Simulation summary

RPBE predicts that the Sc adatom on the Al/Sc-terminated L1_2-Al3Sc(111) surface (bulk-truncated surface) (remark: the same calculation in r2SCAN missed its lab check on pure metals' adatoms) has a barrier height for migration of 0.48 eV and an activation energy for diffusion (formation + migration), stoichiometric crystal at 300 °C of 1.98 eV. r2SCAN meta-GGA gives aluminum diffusion by exchange with a vacancy in hexagonal MoC (No. 187) (replacing molybdenum, with a molybdenum-site vacancy as its partner) (remark: not checked against measurements; activation energies built on it missed their lab check) a barrier to migration parallel to the (001) plane of 2.54 eV, an upper bound on the migration barrier for three-dimensional diffusion of 3.43 eV and a maximum saddle-point energy of the dopant-moving jumps, with the lowest dopant–vacancy pair as zero of 0.98 eV. r2SCAN meta-GGA gives migration of the S_O–V_O pair in cubic In2O3 (path: the lowest for long-range travel, charge +2) (remark: not checked against measurements) a barrier height for migration of 2.47 eV. r2SCAN meta-GGA gives W migration by the interstitial mechanism in TaC (Fm-3m) (remark: not checked against measurements) a 3D migration barrier of 0.56 eV and a solution energy at the highest saddle point, relative to bulk W of 12.19 eV. RPBE on r²SCAN geometries predicts that lithium interstitial migration in orthorhombic NiSi (No. 62) (lattice constants ordered as b < a < c) (remark: not checked against measurements) has an E_m along [010] of 1.15 eV, a barrier to migration parallel to the (100) plane of 1.15 eV, a 3D migration barrier of 1.36 eV and a solution energy at the highest saddle point, relative to bulk Li of 2.65 eV. r2SCAN meta-GGA gives diffusion of the Co self-interstitial along the coincidence interface of Si-terminated CoSi2(111) with N-terminated wurtzite AlN(000-1) (surface cell ratio 9:13, misorientation 13.9°, ε1 = 0.7% and ε2 = 0.7% in AlN) (remark: this method missed its lab check; an idealized interface) an E_m along [-101] of 1.73 eV, an E_m along [1-21] of 1.73 eV, a lowest activation energy for migration along the boundary minus that in the bulk of -0.96 eV and a migration barrier in the easiest direction minus the bulk's, plus the segregation energy of -0.76 eV. DFT (PBEsol) predicts that migration of the W_Sn–V_Sn pair in rutile SnO2 (path: the lowest for long-range travel along one line, charge -2) (remark: not checked against measurements) has a barrier height for migration of 3.65 eV, a migration volume ΔV_m = ∂E_m/∂P of 0.9 Å^3, a dE_m/dε for in-plane biaxial strain, (001) plane (ε > 0 in tension) of -49 meV/%, a (∂E_m/∂ε)_min over orientations, uniaxial stress along [100], tension positive of -111 meV/% and an upper limit over orientations of the slope of hopping barrier versus tensile strain, uniaxial loading along [100] of 92 meV/%. RPBE predicts that diffusion of the Si vacancy along the coincidence interface of C54 TiSi2(001) with Ru(0001) (matched at 1:3 surface cells, rotated by 29.9°, Ru strained by 2% and 1.4%, with a the shortest axis and c the longest) (remark: the same calculation in r2SCAN missed its lab check; an idealized interface) has an E_m along [110] of 0.44 eV, an activation energy for in-plane migration normal to [110] of 0.44 eV, a lowest activation energy for migration along the boundary minus that in the bulk of 0.03 eV and a migration barrier in the easiest direction minus the bulk's, plus the segregation energy of -0.48 eV.